DFT results

Q: What does DFT (r2SCAN) give for an O atom (bonded to 2 Ga and 1 Zn; 3.72 Å from the defect) at interstitial H (charge -1; as a hydroxyl; nearest metals Ga at 2.4 Å, Ga at 2.4 Å, Ga at 2.6 Å, Ga at 2.9 Å and Ga at 3.0 Å) in amorphous Ga-Zn-O with Ga:Zn = 2:1 (remark: such values missed their lab check; a learned potential made the glass; metals trap two of the electrons; includes a lasting rearrangement of the glass)?
A: The C_Q(¹⁷O) is 5.77 MHz and the electric field gradient asymmetry parameter is 0.51.

Task: estimate the r²SCAN with semicore states result for an O atom (bonded to 2 In and 2 Ga at 1.96 to 2.35 Å) in amorphous phase of In-Ga-Zn-O with 2:3:1 cation stoichiometry (quenched sample no. 3, free of defects) (remark: such values missed their lab check; a learned potential made the glass).
Answer: C_Q(¹⁷O) -3.79 MHz

Task: estimate the DFT (r2SCAN) result for an O atom (bonded to 3 Ga; 3.59 Å from the defect) at an O vacancy (charge +2; the missing O was bonded to 1 In and 2 Ga; nearest metals Ga at 2.0 Å, Ga at 2.3 Å, In at 2.5 Å, Ga at 2.9 Å and Ga at 3.1 Å) in amorphous In-Ga oxide (In:Ga = 1:2) (remark: such values missed their lab check; a learned potential made the glass; the sign means little, as η is near 1).
Answer: C_Q(¹⁷O) 5.24 MHz and electric field gradient asymmetry parameter 0.90

Task: estimate the LAK on r²SCAN geometries result for an O atom (bonded to 1 Ga and 2 Zn at 1.82 to 1.94 Å) in amorphous Ga-Zn-O with Ga:Zn = 1:1 (quenched sample no. 3, free of defects) (remark: such values missed their lab check; a learned potential made the glass).
Answer: C_Q(¹⁷O) 4.19 MHz

Task: estimate the LAK on r²SCAN geometries result for an O atom (bonded to 2 Ga and 1 Zn at 1.84 to 1.96 Å) in amorphous Ga-Zn-O with Ga:Zn = 5:1 (quenched sample no. 5, free of defects) (remark: such values missed their lab check; a learned potential made the glass).
Answer: C_Q(¹⁷O) 4.67 MHz

Q: What does DFT (r2SCAN) give for an O atom (bonded to 3 In and 1 Ga; 2.36 Å from the defect) at an O vacancy holding two H (charge +2; as one H on metal and a hydroxyl; the missing O was bonded to 2 In and 1 Ga; nearest metals Ga at 1.9 Å, In at 2.2 Å, In at 2.2 Å, In at 3.4 Å and In at 3.7 Å) in amorphous In-Ga-O with In:Ga = 2:1 (remark: such values missed their lab check; a learned potential made the glass)?
A: The C_Q(¹⁷O) is 2.18 MHz and the electric field gradient asymmetry parameter is 0.86.

Q: What does DFT (r2SCAN) give for an O atom (neighbours Ga at 1.90 Å (which has 4 O), Zn at 1.91 Å (4 O), In at 2.08 Å (5 O); 3.68 Å from the defect) at interstitial H (charge -1; as H on metal; nearest metals Zn at 1.7 Å, Ga at 1.8 Å, In at 2.6 Å, Ga at 3.0 Å and Zn at 3.0 Å) in amorphous phase of In-Ga-Zn-O with 2:1:3 cation stoichiometry (remark: such values missed their lab check; a learned potential made the glass; usually not the lowest form at this charge)?
A: The C_Q(¹⁷O) is 4.34 MHz and the electric field gradient asymmetry parameter is 0.10.

Q: What does LAK on r²SCAN geometries give for an O atom (bonded to 2 In and 2 Ga; to 1 In and 2 Ga without the defect; 3.33 Å from the defect) at an O vacancy holding one H (charge +1; as H on metal; the missing O was bonded to 1 In, 2 Ga and 1 Zn; nearest metals Ga at 1.8 Å, In at 2.3 Å, Ga at 2.8 Å, Zn at 2.9 Å and Zn at 3.2 Å) in amorphous phase of In-Ga-Zn-O with 1:4:1 cation stoichiometry (remark: such values missed their lab check; a learned potential made the glass)?
A: The C_Q(¹⁷O) is 3.90 MHz.

Q: What does HSE06 on r²SCAN geometries give for an O atom (bonded to 2 In and 1 Ga; 3.54 Å from the defect) at an O vacancy holding two H (charge +2; as one H on metal and a hydroxyl; the missing O was bonded to 1 In and 2 Ga; nearest metals Ga at 1.8 Å, Ga at 1.9 Å, In at 2.5 Å, Ga at 3.2 Å and Ga at 3.6 Å) in amorphous In-Ga oxide (In:Ga = 1:5) (remark: such values missed their lab check; a learned potential made the glass)?
A: The C_Q(¹⁷O) is 6.28 MHz.

Task: estimate the LAK on r²SCAN geometries result for an O atom (bonded to 1 Ga and 3 Zn; 2.85 Å from the defect) at interstitial H (charge +1; as a hydroxyl; nearest metals Ga at 2.2 Å, Ga at 2.4 Å, Zn at 2.5 Å, Zn at 2.7 Å and Zn at 2.9 Å) in amorphous Ga-Zn-O with Ga:Zn = 1:2 (remark: such values missed their lab check; a learned potential made the glass; the sign means little, as η is near 1).
Answer: C_Q(¹⁷O) 1.70 MHz

Q: What does DFT (r2SCAN) give for an O atom (bonded to 1 Ga and 3 Zn; 3.03 Å from the defect) at interstitial H (charge -1; as H on metal; nearest metals Zn at 1.6 Å, In at 2.2 Å, Zn at 2.6 Å, Ga at 2.7 Å and Ga at 3.1 Å) in amorphous phase of In-Ga-Zn-O with 1:3:6 cation stoichiometry (remark: such values missed their lab check; a learned potential made the glass; usually not the lowest form at this charge; includes a lasting rearrangement of the glass)?
A: The C_Q(¹⁷O) is 2.67 MHz and the electric field gradient asymmetry parameter is 0.32.

Task: estimate the LAK on r²SCAN geometries result for an O atom (bonded to 3 In and 1 Ga; 3.69 Å from the defect) at interstitial H (charge +1; as a hydroxyl; nearest metals In at 2.4 Å, In at 2.6 Å, Ga at 3.0 Å, In at 3.1 Å and In at 3.3 Å) in amorphous phase of In-Ga-Zn-O with 3:2:1 cation stoichiometry (remark: such values missed their lab check; a learned potential made the glass).
Answer: C_Q(¹⁷O) 2.27 MHz